hybrid DFT (HSE06) predicts that Al5P2As2Sb [R3m] has a calculated electronic band gap of 0.9 eV.
LDA (VWN) predicts that Be<sub>2</sub>Sn<sub>2</sub>P<sub>3</sub>Sb [No. 5] has a calculated E<sub>g</sub> (direct) of 0.496 eV.
DFT (r2SCAN) gives TiPd<sub>5</sub>Si<sub>4</sub> [No. 123] a ΔH<sub>f</sub> of -0.3 eV per atom.
hybrid DFT (HSE06) gives Mo<sub>2</sub>CuAl [No. 123] (on the lattice of Ti2CuAl) (remark: without LO-TO splitting) a highest Γ-point phonon frequency of 348 1/cm.
r2SCAN+D3(BJ)-ATM predicts that Ba<sub>2</sub>ZrTiO<sub>6</sub> [No. 225] (remark: without LO-TO splitting) has a highest Γ-point phonon frequency of 787 1/cm.
DFT (PBEsol) predicts that CaZn<sub>2</sub>PI<sub>3</sub> [No. 6] has a bulk modulus B of 12 GPa.
r2SCAN+rVV10 gives graphane (CH) [No. 164] a volume per atom of 6 Å³ per atom.
r2SCAN+D3(BJ)-ATM gives Na<sub>3</sub>GaP<sub>2</sub>O<sub>8</sub> [No. 12] (on the lattice of Na3InP2O8) a calculated electronic band gap of 4.3 eV.